Computed values

1. molybdenum cluster (n = 6) on a bare alpha-phase MoO3(010) substrate, most stable configuration found, no reaction with the surface: r²SCAN+rVV10 (remark: this method missed its lab check; an atom lies within the surface; includes a change of depth between the clusters; a larger cell may hold a lower, longer shape) energy cost of dividing into two surface-bound clusters with 4 and 2 atoms -1.15 eV
2. a 6-atom In cluster on α-cristobalite SiO2(101) with 2.4 OSiMe3 and 2.4 OH per nm², lowest form found, unreacted with the surface: rev-vdW-DF2 (remark: the same calculation in r2SCAN+rVV10 missed its lab check; may include a change of the surface itself; includes a change of depth between the clusters) energy cost of dividing into two surface-bound clusters with 4 and 2 atoms 2.42 eV